3C-AlN (110) surface, film thickness 18.5 Å; MEAM (force field); surface energy 1.80 J/m2
Mo2Re [Fmmm]; PBEsol; ΔHf 0.07 eV atom⁻¹
CsCd4P3 [R-3m], (11-20) surface, 6.5 Å film; PBE+D3(BJ); ionization potential (IP) 3.82 eV
wurtzite HgTe (10-10) surface [#186], film thickness 12.0 Å; PBEsol; ⟨dNN⟩ 2.773 angstrom; film thickness t from the outermost nuclear positions 9.794 angstrom; smallest interatomic separation 2.711 angstrom
BiTe [P-3m1], neutral Bi-on-Te antisite (site 3 of 3), 36-atom cell; PBE+D3(BJ) (remark: doubtful); net spin magnetization integrated over the cell 0.246 Bohr magnetons; largest on-site spin moment 0.015 Bohr magnetons
BiSb3Se2Te4 [#160]; PBE+D3(BJ); calculated ε(lowest unoccupied) − ε(highest occupied) 0.059 eV
SrPd2PAs [#99], K_{Sr} defect, doped with 25% potassium; PBE; density of states N(E) averaged over approximately EF ± 0.4 eV 0.398 states/eV per atom
Ag2Al5 [#166]; PET-MAD-S 1.6 (machine-learned potential); GH 31.61 GPa; modulus of elasticity (Hill average) 84.64 GPa; elastic modulus C11 133.2 GPa; elastic modulus C12 63.84 GPa; elastic modulus C13 63.23 GPa; elastic modulus C33 141.7 GPa